Simulation summary

r2SCAN meta-GGA run on melt-quenched amorphous InGaZnO4 (quench rate 270 K/ps), 12 non-hydroxyl O atoms (those within 4 Å of the defect) at interstitial H (charge +1; as a hydroxyl; nearest metals Ga at 2.3 Å, In at 2.5 Å, Ga at 2.5 Å, Zn at 2.6 Å and Ga at 2.7 Å) (remark: not checked against measurements; a learned potential made the glass; without the cell's charged background, about 0.2 eV higher per unit of positive charge) finished: mean initial-state O 1s binding-energy shift (relative to the same atoms without the defect) = 0.18 eV
transition-state theory on rev-vdW-DF2//r2SCAN+rVV10 run on amorphous Si3N4 with 4.3 NH2 and 4.3 NH per nm², tetrakis(ethylmethylamido)hafnium adsorbed, 2.33 nm² cell (remark: not checked against measurements; one patch of a glass that a learned potential made; the slab has a lower form) finished: Arrhenius activation energy of molecular desorption (250 °C) = 0.88 eV, log10 of the rate constant of molecular desorption in s⁻¹ (150 °C) = 10.9, log10 of the rate constant of molecular desorption in s⁻¹ (250 °C) = 12.9